Computed values

trigonal CoAl (P-3m1, #164) / PBEsol / volume 12.4 Å³/atom
hexagonal BaSnS₃ (P6₃/mmc, #194) / PBE / density 4.398 g/cm³ / mean distance to the nearest neighbour 2.753 Å / lattice constant a 6.951 Å / lattice constant c 6.356 Å / mean distance from the Sn site to its 6 nearest neighbours 2.573 Å [experiment: BaSnS3 (monoclinic): density = 4.14 g/cm³ (experimental)]
orthorhombic TaSiCSn (Pmm2, #25) / PET-MAD-S 1.6 (machine-learned potential) / volume 16.8 Å³/atom
rhombohedral GeSi₃ (R3m, #160), external pressure of 4 GPa / PBE / volume 20.2 Å³/atom
wurtzite GaP (P6₃mc, #186), [11-20] axis strained uniaxially by +0.8% / r2SCAN+D4 (remark: doubtful) / electron effective mass 0.32 m_e [experiment: unstrained GaP (F-43m): electron mass = 0.34 m_e (300 K, optical)]
monoclinic ZrWSe₄ (Pc, #7) / PET-MAD-S 1.6 (machine-learned potential) / lowest optical phonon at the zone centre (negative if imaginary) 47.07 cm⁻¹
AuAg3In4 (P3m1), +0.8% uniaxial strain along [0001] / PBEsol / mean transverse strain -0.387 %
tetragonal Ti₂TaC₂N (I4mm, #107) / PBEsol / formation energy -1.19 eV/atom